Q: What does r²SCAN give for Ir2Co3Ag in P3m1?
A: The magnetization M is 1.15 μ_B/atom.

Q: What does HSE give for GaZn3Pu2 in R-3m?
A: The magnetization M is 1.84 μ_B/atom.

Task: estimate the PBEsol+U result for a (1 1 0)-oriented surface of MnBaAs2O8 in C2/m (8.9 Å thick) (remark: not the ground state).
Answer: magnetization M 0.25 μ_B/atom

Q: What does GGA-PBEsol give for a (0001) film of Mn2Bi3 (about 9 Å thick, with Cr for the outermost Mn)?
A: The magnetization M is 1.34 μ_B/atom.

Q: What does LDA give for the (311) surface of L12 MnPt3 in Pm-3m (4.7 Å film)?
A: The magnetization M is 1.01 μ_B/atom.

Task: estimate the r2SCAN+rVV10 result for the (010) surface of MgMnBi2S4Cl2 in C2/m (3.8 Å film) (remark: not the ground state).
Answer: magnetization M 0.50 μ_B/atom

Q: What does HSE give for a (110) film of Rh5CoAl4 (about 8 Å thick, with Ga for the outermost Al)?
A: The magnetization M is 0.31 μ_B/atom.

Q: What does HISS give for V4SbSe8 in F-43m?
A: The magnetization M is 0.62 μ_B/atom.

Q: What does HSE give for Ni2V2O7 (nickel pyrovanadate) in C2/m?
A: The magnetization M is 0.36 μ_B/atom.

Task: estimate the r²SCAN result for a (1 0 0)-oriented surface of RuNiLaBaO6 in I-4 (5.5 Å thick) (remark: doubtful: the run may have ended in a false, metastable or unconverged electronic or spin state).
Answer: magnetization M 0.30 μ_B/atom

Task: estimate the HSE result for the (100) surface of GdF3 in Pnma (9.8 Å film).
Answer: magnetization M 1.75 μ_B/atom

Task: estimate the vdW-DF-cx result for Co2Ir3Ru in P-1 (remark: not the ground state).
Answer: magnetization M 0.29 μ_B/atom

Q: What does GGA-PBEsol give for a (1 1 0)-oriented surface of C1b RhMnSb (8.5 Å thick)?
A: The magnetization M is 1.26 μ_B/atom.

Task: estimate the WC result for a (1 1 0)-oriented surface of ZnPd2Fe in P4/mmm (5.9 Å thick).
Answer: magnetization M 0.88 μ_B/atom

Q: What does HSE give for Pb2Li2GdCa in C2/m?
A: The magnetization M is 1.18 μ_B/atom.

Task: estimate the GGA-PBEsol result for an ultrathin sheet of VZr3S8 in R-3m (2-layer).
Answer: magnetization M 0.08 μ_B/atom

Task: estimate the LDA result for RbMnCl3 (rubidium manganese trichloride) in P4/mbm (remark: not the ground state).
Answer: magnetization M 1.00 μ_B/atom

Q: What does HSE give for a (10-10)-oriented surface of MnTiBa2Se6 in P-3m1 (6.0 Å thick) (remark: not the ground state)?
A: The magnetization M is 0.30 μ_B/atom.

Task: estimate the MS1 result for GaPtCoMn in F-43m.
Answer: magnetization M 1.26 μ_B/atom

Q: What does r2SCAN+rVV10 give for the (10-11) surface of BaFe2H6 in P6/mmm (6.2 Å film)?
A: The magnetization M is 0.56 μ_B/atom.

Q: What does GGA-PBEsol give for a (0 0 1)-oriented surface of CoAl (cobalt aluminide) in P213 (6.8 Å thick)?
A: The magnetization M is 0.31 μ_B/atom.

Task: estimate the r2SCAN+rVV10 result for a (1 0 0)-oriented surface of double perovskite SFRO in I4/m (8.3 Å thick) (remark: doubtful).
Answer: magnetization M 0.43 μ_B/atom

Task: estimate the GGA-PBEsol result for Ni4Pt5MnPd4 in Amm2.
Answer: magnetization M 0.59 μ_B/atom

Q: What does GGA-PBEsol give for a (11-20)-oriented surface of CuAg3Co3 in R3m (5.3 Å thick)?
A: The magnetization M is 0.75 μ_B/atom.